At the r2SCAN+rVV10 level, the reaction Si-H + HBr → Si-Br + H2 of one molecule with one Si-H bond in hydrogenated amorphous silicon carbonitride (a-SiCN:H, 39 at.% H, Si36N22C28H54 cell) (at one 1.5 Å Si–H bond selected for a low transition-state energy, attacked Si coordinated by 1 H, 1 N and 2 C, leaving H by 1 Si) (remark: not checked against measurements; the glass is a bond-switching model) shows a reactant complex energy with respect to the isolated molecule and the empty glass of -0.37 eV.